DFT results

- AgAlTe2 in I-42d, -3% biaxial strain in the (100) plane: r²SCAN reciprocal of the direction-averaged inverse hole effective mass 0.329 m₀, elastic strain energy 9.616 meV/atom, average in-plane stress (σ_xx + σ_yy)/2 (tensile > 0) -1.698 GPa
- C6H8N2O2 in P21/c, under 2 GPa: r2SCAN+rVV10 reciprocal of the direction-averaged inverse hole effective mass 2.148 m₀
- PbBiPO6 in P312: r²SCAN reciprocal of the direction-averaged inverse hole effective mass 0.729 m₀, isotropic shear modulus μ (Hill approximation) 43.33 GPa, Hill-averaged Young's modulus 115.3 GPa, elastic tensor component C11 235.4 GPa, elastic tensor component C12 138.7 GPa
- Si2C3 in C2/m, -1% [100] uniaxial strain: r²SCAN reciprocal of the direction-averaged inverse hole effective mass 0.396 m₀, elastic strain energy 1.302 meV/atom, σ (uniaxial, tension positive) -4.132 GPa
- ordered SnSe0.5Te0.5 in Pmn21, +2.4% [100] uniaxial strain: TASK reciprocal of the direction-averaged inverse hole effective mass 0.201 m₀
- NaLiV2Se3S in C2/m, +3% (001) biaxial strain, out-of-plane dimension fixed: GGA-PBEsol (remark: doubtful: the gap is so narrow that the bands may be inverted) reciprocal of the direction-averaged inverse hole effective mass 1.219 m₀
- PbZn4S3Se2 in I-4m2: r²SCAN (remark: doubtful) reciprocal of the direction-averaged inverse hole effective mass 0.984 m₀
- Sr3Al3Ge2TaO14 in P321, with the lattice vectors of Sr3Ga3Ge2TaO14: HSE (remark: doubtful) reciprocal of the direction-averaged inverse hole effective mass 2.831 m₀
- silicon chloride trifluoride in Cmc21, under 3 GPa: MS0 (remark: doubtful) reciprocal of the direction-averaged inverse hole effective mass 3.099 m₀
- C12H8AgN5O3 in C2, under 1.5 GPa: rVV10 reciprocal of the direction-averaged inverse hole effective mass 3.642 m₀
- chalcopyrite lithium gallium ditelluride in I-42d: rSCAN reciprocal of the direction-averaged inverse hole effective mass 0.376 m₀
- C6H9GaF3NO in P21/c: HSE06+D3(BJ) (remark: doubtful) reciprocal of the direction-averaged inverse hole effective mass 4.262 m₀